DFT results

monoclinic Ba$_{12}$BeCa$_7$Mo$_8$O$_{48}$Sr$_4$ in No. 8, temperature: 300
functional: self-consistent phonons (a learned potential corrected by r²SCAN, on DFT's structure as the potential relaxed it when warm)
onset temperature of phonon stability (SCPH, ML potential corrected to r²SCAN): 1080 K
degree of anharmonicity σ at room temperature from SCPH with a machine-learned potential corrected to r2SCAN, neglecting zero-point vibrations: 0.27